| Crystal | Symmetry | System | Theory | Remark | Result |
|---|---|---|---|---|---|
| rutile tin(IV) oxide | - | Mo$_{Sn}$, μ$_{tot}$(q = +2) = 0 μB, μ$_{tot}$(q = +1) = 1 μB | HISS | such values missed their lab check | emission width at 0 K (electron capture at charge +2) 0.53 eV |
| zinc-blende SiGe | F-43m | B on Ge's site next to interstitial F, an ordered alloy, charge -1, spin 1/2, about Cs symmetry, nucleus: B with 4 Si at 2.02 to 2.09 Å, part of the defect, 4.92 Å from the atom with the most spin | DFT-HSE06 | this charge is never the stable one; probably depends on the cell's size; in a test radical the isotropic part was over 25% off the all-electron value | isotropic ¹¹B hyperfine coupling a -0.11 MHz; axial ¹¹B hyperfine coupling b (A∥ = a + 2b) 0.18 MHz |
| (NH$_2$ + H)/AlN(10$\bar{1}$0) at full coverage (one NH$_2$ atop each surface Al, one H atop each surface N) | - | band of the Al-N stretch of NH2 bonded to Al and Mo (mixed with the wag of NH2 bonded to Al; 2 modes per cell) at the reacting site after the step N-H* + MoO2Cl2 → N-MoO2Cl* + HCl, cell covering 0.9 square nanometres | rev-vdW-DF2 | not checked against measurements; the product may have lower forms; less sure, as it couples to atoms that were held | infrared intensity (per cell, field normal to the surface) 14 km/mol |
| adsorbed HBr on clean GaP(110) | - | non-dissociative adsorption, θ = 0.80 nm⁻² | r2SCAN+rVV10 | at best metastable, as a reacted form is lower in r2SCAN+rVV10 | net Bader charge on the adsorbate 0.05 e; vacuum level shift on adsorption -0.39 eV |